DFT results

Q: What does hybrid DFT (HSE06) give for substitutional Gd on the Ti site in Pb2ZrTiO6 in R3m (remark: this charge state isn't settled)?
A: The closest gadolinium–oxygen distance, charge state 0 is 2.18 Å, the Gd displacement from the ideal lattice site, charge state 0 is 0.12 Å, the closest gadolinium–oxygen distance, charge state -1 is 2.17 Å and the Gd displacement from the ideal lattice site, charge state -1 is 0.01 Å.